Computed values

crystal & system & method & remark & adsorption energy before reaction (negative if bound) [eV] & reaction energy (from the separated reactants to the separated products) [eV] & reaction energy (from the separated reactants to the adsorbed products, before desorption) [eV] & desorption energy of the gaseous product [eV] \\
\hline
dimer-reconstructed Si(100)-(2×1) surface with each dimer atom capped by one Cl & etch step (*Si)GeCl3 + HCl(g) → *SiH + GeCl4(g) (HCl breaking the last Ge-Si back bond; once the site has reacted with 2 Cl2; Ge in place of the reacting Si atom), 1.18 nm² surface cell & HSE06-D3(BJ)//r2SCAN+rVV10 with a ωB97M-V cluster correction & not checked against measurements; includes the strain of a crowded layer & -0.22 & -2.15 & -2.49 & 0.34 \\